Calculated properties

r²SCAN+rVV10 predicts that an isolated Au adatom at the B-type step (triangular microfacet) on Zn(0001) (remark: the adatom is metastable, as it's lower once it enters or rearranges the surface) has an E_step − E_terrace (adatom at the lower step edge) of -1.049 eV.

RPBE predicts that an isolated W adatom at the B-type step (triangular microfacet) on Cu(111) (remark: the adatom is metastable, as it's lower once it enters or rearranges the surface; functionals disagree on its spin) has an E_step − E_terrace (adatom at the lower step edge) of -0.970 eV.

r²SCAN+rVV10 gives a single Al adatom at a close-packed step of Nb(110) (remark: the program warned about an electronic state; the slab's magnetism may be an artefact) an E_step − E_terrace (adatom at the lower step edge) of -1.075 eV.